UO<sub>2</sub>Br in Cmcm, freestanding sheet, 2L by r²SCAN+D3(BJ) => maximum site-projected spin moment 0.861 μB
Lu2O2S in P-3m1, Cl substituting for O, 1 in 12 by r²SCAN => cell parameter a 3.757 Å, lattice constant c 6.502 Å, average distance from the dopant site to its 4 nearest neighbors 2.527 Å, per-atom volume change ΔV/V<sub>0</sub> 3.489 %
Hf<sub>2</sub>Nb<sub>2</sub>Zn(101) surface in I4/mmm, film 9.8 angstroms in thickness by vdW-DF-C09 => electronic DOS in a window of about ±0.2 eV centered on the Fermi energy 1.232 states/eV per atom
TaRh4Al5 in P4/mmm by GGA-PBEsol => enthalpy of formation -0.91 eV per atom
Sc2InN3 in Cmcm, (001) surface, 6.8 Å film by TASK => valence band maximum below the vacuum level 3.83 eV
AgCuF6 in R-3, (11-20) surface, 5.2 Å film by HISS => valence band maximum below the vacuum level 11.63 eV
Zn<sub>2</sub>Si<sub>2</sub>PSb<sub>2</sub>As in C2 by PET-MAD-S 1.6+D3(BJ) (machine-learned potential) => v<sub>t</sub> (polycrystal) 2.840 km s⁻¹, θ<sub>D</sub>^el 329.1 K
AuCuSeS<sub>3</sub>(001) surface in P2<sub>1</sub>/m, film 7.6 angstroms in thickness by PET-MAD-S 1.6 (machine-learned potential) => E<sub>surf</sub> 0.20 J/m2
Ta<sub>2</sub>W<sub>2</sub>VC<sub>5</sub>(110) surface in I4/mmm, film 4.4 angstroms in thickness by HISS => calculated VBM–CBM gap 0.00 eV
TiGe3O8 in P2/m, neutral O vacancy (site 4 of 4), 48-atom cell by GGA-PBEsol => calculated largest energy gap near the Fermi level 1.125 eV, calculated HOMO-LUMO gap 1.125 eV
CaCdPH(11-20) surface in P6<sub>3</sub>mc, film 6.3 angstroms in thickness by HSE => separation of the film's two opposite outermost atomic planes 4.590 Å, smallest interatomic separation 1.831 Å
gamma-copper(II) molybdate, Ag on the Cu site (AgCu) (site 2 of 3), 1 out of 6 by r²SCAN+rVV10 => total spin magnetic moment of the cell 4 μB, maximum site-projected spin moment 0.688 μB